Calculated properties

We ran r²SCAN on a Ga atom (bonded to 5 O; 2.63 Å from the defect) at an O vacancy holding one H (charge -1; as H on metal; the missing O was bonded to 1 In and 2 Ga; nearest metals Ga at 1.6 Å, In at 1.7 Å, Ga at 2.2 Å, Ga at 3.3 Å and In at 3.4 Å) in amorphous In-Ga oxide (In:Ga = 1:5) (remark: not checked against measurements; a learned potential made the glass; metals trap two of the electrons, and in HSE06 such forms are almost never as stable as charge +1; includes a lasting rearrangement of the glass; without the cell's charged background, about 0.2 eV higher per unit of positive charge; with the core hole its sign may differ) and found that its initial-state gallium 1s core-electron binding energy minus its mean value in the film without defects is -0.15 eV and its initial-state ΔBE(Ga 1s) vs. the same atom without the defect is -0.15 eV.
When a Ga atom (bonded to 5 O; to 4 O without the defect; 3.68 Å from the defect) at an O vacancy (charge +2; the missing O was bonded to 2 Ga and 1 Zn; nearest metals Ga at 1.9 Å, Ga at 2.1 Å, Zn at 2.5 Å, Ga at 3.4 Å and Ga at 3.5 Å) in a-GaZnO (Ga:Zn = 2:1) is calculated with r²SCAN (remark: not checked against measurements; a learned potential made the glass; without the cell's charged background, about 0.2 eV higher per unit of positive charge; with the core hole its sign may differ), the initial-state gallium 1s core-electron binding energy minus its mean value in the film without defects is 0.23 eV and the initial-state ΔBE(Ga 1s) vs. the same atom without the defect is -0.10 eV.
When a Ga atom (bonded to 4 O; 2.57 Å from the defect) at interstitial H (charge -1; as a hydroxyl; nearest metals Ga at 2.3 Å, Ga at 2.6 Å, Ga at 2.7 Å, Zn at 3.0 Å and Ga at 3.2 Å) in a-GaZnO (Ga:Zn = 5:1) is calculated with r²SCAN (remark: not checked against measurements; a learned potential made the glass; metals trap two of the electrons; includes a lasting rearrangement of the glass; without the cell's charged background, about 0.2 eV higher per unit of positive charge; with the core hole its sign may differ), the initial-state gallium 1s core-electron binding energy minus its mean value in the film without defects is -0.26 eV and the initial-state ΔBE(Ga 1s) vs. the same atom without the defect is -0.13 eV.
When a Ga atom (bonded to 4 O; to 5 O without the defect; 2.42 Å from the defect) at an O vacancy holding one H (charge +1; as H on metal; the missing O was bonded to 1 In and 2 Ga; nearest metals Ga at 1.7 Å, In at 2.2 Å, Ga at 2.4 Å, In at 3.2 Å and Ga at 3.6 Å) in a-InGaO (In:Ga = 1:2) is calculated with r²SCAN (remark: not checked against measurements; a learned potential made the glass; without the cell's charged background, about 0.2 eV higher per unit of positive charge; with the core hole its sign may differ), the initial-state gallium 1s core-electron binding energy minus its mean value in the film without defects is 0.05 eV and the initial-state ΔBE(Ga 1s) vs. the same atom without the defect is 0.10 eV.